Computed values

DFT-PBEsol gives Bi2Sb2STe5 (Cm) a lowest q = 0 optical phonon frequency ν_opt (minus sign if imaginary) of 27.25 cm-1. PET-OMat-S (machine-learned potential) gives rhombohedral magnesium mercury zinc telluride Mg2HgZn2Te5 (R3m) a lowest q = 0 optical phonon frequency ν_opt (minus sign if imaginary) of 18.82 cm-1. PET-OMAD-S (machine-learned potential) predicts that tetragonal sodium cadmium tin telluride Na2CdSnTe4 (I-42m) has a lowest q = 0 optical phonon frequency ν_opt (minus sign if imaginary) of 36.03 cm-1. DFT-PBE predicts that rhombohedral Al5 As3 P2 (R3m) has a lowest q = 0 optical phonon frequency ν_opt (minus sign if imaginary) of 55.48 cm-1. DFT-PBE gives Ni3In2Sb2 (C2/m) a lowest q = 0 optical phonon frequency ν_opt (minus sign if imaginary) of 85.24 cm-1. SevenNet-l3i5 (machine-learned potential) gives tetragonal yttrium scandium indium nitride YScInN3 (I4mm) a lowest q = 0 optical phonon frequency ν_opt (minus sign if imaginary) of 114.6 cm-1. MACE-MPA-0+D3(BJ) (machine-learned potential) predicts that rhombohedral Sb1 Sc1 Se2 Te1 (R3m) has a lowest q = 0 optical phonon frequency ν_opt (minus sign if imaginary) of 56.40 cm-1. PET-OMat-S+D3(BJ) (machine-learned potential) predicts that monoclinic yttrium scandium nitride YSc4N5 (C2/m) has a lowest q = 0 optical phonon frequency ν_opt (minus sign if imaginary) of 181.6 cm-1.